a mean-field microkinetic model on RPBE//rev-vdW-DF2 (worse than guessing on published processes) gives thermal ALD of Ti5Si3 on Si/Ti-terminated Ti5Si3(0001) from Ti(C6H6)2, then Si3H8 (doses: 10 Pa for 2 s then 100 Pa for 10 s, with 5 s purges) (remark: this model missed its lab check; growth from the precursor alone may be false; the model has no sink for the precursor's carbon, so any that stays limits growth; no growth of Ti5Si3; that may be false, as this functional puts deposition too far uphill; not yet steady) a net Si loading per cycle at T = 100 °C of 0.00 atoms/nm² and a net Ti loading per cycle at T = 100 °C of 0.00 atoms/nm².